Simulation summary

Within DFT-PBEsol, adsorbed atomic B on the (110) surface of Mo [Im-3m] (unreconstructed, with the step along [1-11], on the vicinal (5 4 -1) surface with terraces 11.5 Å wide, one B per 8.1 Å of step, with B in the terrace's middle, bonded to 4 Mo of the terrace) is found to have a height relative to the unrelaxed terrace of 1.17 Å and a nearest B–Mo separation of 2.07 Å. Within hybrid DFT (HSE06), V_O+N near the SiO₂/4H-SiC polar-face interfaces (0.9 Å into a-SiO₂ from interface 1, SiO₂/4H-SiC(0001) (Si face)) (remark: one site in one model; this method missed its lab check) is found to have a Fermi-contact term A_iso for N-14, atom of highest spin density, q = 0 of 23.7 MHz. The reaction Si-O + CH3OH → Si-OCH3 + H-O of one molecule with one Si-O bond in amorphous Si₄₀O₄₀N₁₈C₁₀H₁₄ cell representing SiOCN with 11 at.% H (at a typical Si–O–Si linkage of 120°, breaking bond 1.6 Å, target Si bonded to 3 O and 1 C, leaving O to 2 Si) was studied in rev-vdW-DF2 on r2SCAN+rVV10 geometries (remark: the same calculation in r2SCAN+rVV10 missed its lab check on reaction energies; the glass is a bond-switching model; other bonds change too; the attacked bond doesn't fully break), where its reaction energy ΔE referenced to the isolated molecule and the bare glass, negative if favorable equals 1.74 eV. Si–Si bond scission by OH⁻ in water for the silicon model cluster SiH₂(SiH₃)–SiH₃ (extra explicit waters: 4, etchant: 1 M, mechanism: associative) was studied in ωB97M-V/C-PCM//B3LYP-D4 (remark: this method missed its lab check; the change with temperature is unreliable), where its log10 of the reaction rate per bond in 1/s from the Eyring equation at 80 °C with 1 M etchant equals 4.3. Within HSE06-D3(BJ)//r2SCAN+rVV10, the reaction O-H* + Ru(EtCp)2 → O-Ru(EtCp)* + EtCpH (first ligand exchange) on hydroxylated m-HfO₂(1̄11), OH_t = 2.3 nm⁻² and OH_br = 2.3 nm⁻² (t = terminal, br = bridging) (cell cross-section 1.31 nm² parallel to the surface) (remark: r2SCAN+rVV10 missed its lab check on barriers; the path ends above the lowest product, and the step's own rise may be far lower; the reference surface relaxed to a lower form) is found to have a ΔE‡_overall, largest rise from any state to a subsequent one, desorption step included of 3.18 eV. An O atom (bonded to 2 In and 1 Ga; 2.74 Å from the defect) at an O vacancy holding one H (charge +1; as H on metal; the missing O was bonded to 2 In and 1 Ga; nearest metals In at 1.9 Å, In at 2.1 Å, Ga at 2.8 Å, Zn at 3.3 Å and Ga at 3.4 Å) in amorphous oxide with a metal composition of In:Ga:Zn = 1:3:2 was studied in DFT (r2SCAN) (remark: not checked against measurements; a learned potential made the glass; without the cell's charged background, about 0.2 eV higher per unit of positive charge; with the core hole its sign may differ), where its ΔEB(O 1s, initial state) with respect to the pristine-film O average equals -0.27 eV and its initial-state oxygen 1s core-electron binding energy minus that of the same atom without the defect equals 0.31 eV. Within DFT (r2SCAN), an O atom (bonded to 1 Ga and 3 Zn; to 1 Ga and 2 Zn without the defect; 2.46 Å from the defect) at interstitial H (charge -1; as H on metal; nearest metals Zn at 1.7 Å, Ga at 1.7 Å, Zn at 2.5 Å, Zn at 2.9 Å and Zn at 3.1 Å) in amorphous oxide with a metal composition of In:Ga:Zn = 1:3:6 (remark: such values missed their lab check; a learned potential made the glass; usually not the lowest form at this charge) is found to have a ¹⁷O quadrupolar coupling constant C_Q of 3.01 MHz and a quadrupolar asymmetry of 0.88. Within DFT-PBEsol, Ta5 cluster adsorbed on clean RuAl(110) (lowest-energy 3D or upright configuration) is found to have a minimum Ta–Ta distance within the cluster of 2.67 Å, a shortest bond length to surface Ru of 2.48 Å, a total Bader charge of the cluster of 1.05 e, a net Hirshfeld spin moment of the cluster of 0.0 Bohr magnetons and an adhesion energy from a single-point free-cluster reference at the supported geometry (positive if bound) of 18.08 eV. the gas-phase reaction LaCp2(OH) → LaCp2 + OH was studied in PBE0-D3(BJ) (remark: not checked against measurements), where its ΔS(298 K, 1 bar) for the reaction equals 143 J/(mol K). Within rev-vdW-DF2//r2SCAN+rVV10, the removal of one surface atom as AgO(g) on O adsorbed on clean Ag(111), coverage 6.9 nm⁻² (simulation cell with a 0.86 nm² cross-section parallel to the surface) (remark: not checked against measurements; a rebuilt layer, which a real surface needn't reach; an upper bound) is found to have a minimum removal energy over the sites sampled, any ligands coming from the surface of 4.16 eV. Ga2O3 [R-3c] (corundum-type structure, in shear on (0001) along [-1100], other stresses relaxed) was studied in DFT (r2SCAN), where its interatomic distance of the most elongated Ga-O neighbor pair at 0% applied shear strain equals 2.076 Å, its interatomic distance of the most elongated Ga-O neighbor pair at 1.4% applied shear strain equals 2.093 Å, its interatomic distance of the most elongated Ga-O neighbor pair at 3.5% applied shear strain equals 2.120 Å, its interatomic distance of the most elongated Ga-O neighbor pair at 7% applied shear strain equals 2.172 Å, its interatomic distance of the most elongated Ga-O neighbor pair at 10.5% applied shear strain equals 2.235 Å and its interatomic distance of the most elongated Ga-O neighbor pair at 14% applied shear strain equals 2.308 Å. Within rev-vdW-DF2, the band of the Mo-O stretch of O bonded to Mo (one mode per cell) at the reacting site after the step O-H* + O-MoO2Cl* → (O)2MoO2* + HCl (earlier: MoO2Cl2 binds at O-H and loses Cl as HCl) on Si(100)-2×1 saturated with one OH and one H per dimer (OH groups aligned on one side of the row) (cell covering 1.2 square nanometres) (remark: the product may have lower forms) is found to have an average bond length for the stretching mode of 1.698 Å.